Computed values

| formula | space group | functional | density of states within about 0.4 eV of the Fermi energy [states/eV per atom] | spin polarisation of the electronic states near the Fermi level [%] | maximum site-projected spin moment [Bohr magnetons] |
|---|---|---|---|---|---|
| GeMn4S8 | R-3m, no. 166 | BEEF-vdW | 0.607 | -22.92 | 3.993 |